rev-vdW-DF2 predicts that the Ru(CO)$_{3}$* fragmentation step giving Ru(CO)$_{2}$* + CO* on an Ru(0001) slab (remark: this method missed its lab check; only an estimate, as no saddle converged) has an activation barrier from the adsorbed reactant of 0.21 eV.
RPBE//rev-vdW-DF2 predicts that the reaction CCHCHCHCHC* → 2 CHCHC* on Ir(111) has an activation barrier from the adsorbed reactant of 1.63 eV.
RPBE//rev-vdW-DF2 gives the reaction Ti(N(CH3)2)2Cp(NH)* → Ti(N(CH3)2)2CpN* + H* on N/Ti-terminated TiN(100) an activation barrier from the adsorbed reactant of 1.12 eV.
r2SCAN+rVV10//rev-vdW-DF2 gives scission of surface-bound Al(CH$_{3}$)I into surface-bound AlI and CH$_{3}$ on the Al termination of θ-CuAl$_{2}$(001) (remark: the same calculation in rev-vdW-DF2 missed its lab check) an activation barrier from the adsorbed reactant of 0.60 eV.